Computed values

r²SCAN predicts that BaFeNO$_{5}$ [Cm] has a magnetic moment of 0.55 μB per atom.
PBEsol gives MgPbSSe [P$\bar{6}$m2] a lowest optical phonon at the zone centre (negative if imaginary) of 37.84 cm⁻¹.
SevenNet-0 (machine-learned potential) predicts that the lutetium scandium gold oxide Lu$_{2}$ScAuO$_{6}$ [P$\bar{1}$] has a lowest optical phonon at the zone centre (negative if imaginary) of 90.05 cm⁻¹.
r²SCAN predicts that the Co-Al compound CoAl$_{8}$ [I4/mmm] has a density of 3.418 g/cm³, a mean distance to the nearest neighbour of 2.661 Å, a lattice constant a of 8.322 Å, a lattice constant c of 3.855 Å and a mean distance from the Co site to its 12 nearest neighbours of 2.682 Å.
PBEsol gives the niobium chromium phosphide NbCrP [P$\bar{6}$2m] a volume of 13.1 Å³ per atom.
rigid-ion Morse (force field) gives GeO$_{14}$Sc$_{4}$Si$_{3}$ [R$\bar{3}$m] (remark: doubtful: it relaxed to a cell whose proportions differ from the given one's by over 8%) a volume of 10.0 Å³ per atom.
PBEsol gives the Lu-Au-Ag compound LuAuAg [I4mm] a density of states within about 0.2 eV of the Fermi level of 0.326 states/eV per atom, a mean Fermi velocity of 6.839 10⁵ m/s, a shear modulus (Hill average) of 45.32 GPa, a Young's modulus (Hill average) of 119.8 GPa, an elastic constant C11 of 138.7 GPa and an elastic constant C12 of 102.7 GPa.
PBEsol predicts that F$_{5}$OV$_{2}$ [C2] ((001)-plane biaxial strain: -1.2%) has a volume of 12.6 Å³ per atom.
r²SCAN gives the Mn-Pt compound Mn$_{5}$Pt [P$\bar{6}$2m] a volume of 11.2 Å³ per atom.
PBEsol predicts that In5AlN3Sb3 [P3m1] has a formation energy of 0.11 eV per atom.
PBEsol gives Bi$_{3}$InSe$_{2}$Te$_{4}$ [Imm2] a volume of 29.9 Å³ per atom.
GFN1-xTB (tight binding) gives W2S3Se [Cm] (+2.4% biaxial strain in the (100) plane) (remark: doubtful: it relaxed to a cell whose proportions differ from the given one's by over 8%) a volume of 18.0 Å³ per atom.
TPSS gives Au9InSn2 [P-6m2] a density of states within about 0.4 eV of the Fermi level of 0.334 states/eV per atom.
MACE-MPA-0 (machine-learned potential) gives the calcium gold sulfide Ca$_{4}$Au$_{2}$S [P2$_{1}$/m] a volume of 29.3 Å³ per atom.
r²SCAN gives Fe4PtNi3 [C2/m] a density of states within about 0.2 eV of the Fermi level of 0.554 states/eV per atom, a spin polarisation near the Fermi level of -53.67 % and a largest spin moment on one atom of 2.967 μB.
r2SCAN+D3(BJ) gives Cl$_{2}$HY [P6$_{3}$/mmc] (+1% [1$\bar{1}$00] uniaxial strain) a calculated band gap of 4.63 eV.